As measured, unstrained MgTe (zincblende, F-43m) has a band gap of 3.4 eV (direct, low temperature). Calculations on B1 MgTe (ε_[111] = -1%, uniaxial) with GW (G0W0 from PBEsol) yield a calculated smallest direct gap of 3.164 eV.

With rev-vdW-DF2, we obtain for Hf2Cd (I4/mmm) (remark: without LO-TO splitting) a highest zone-center phonon of 139 cm⁻¹.

With PBE+D3(BJ), we obtain for trigonal Ga₃InSe₃S (P3m1, trigonal) (biaxially strained by +1.5% in the (0001) plane) a strain normal to the (0001) plane of -1.004 %.

With PBEsol+D3, we obtain for Sn2S3Se (P3m1) (-1.2% biaxial strain in the (0001) plane) a hole mass (harmonic mean over directions) of 0.503 m_e.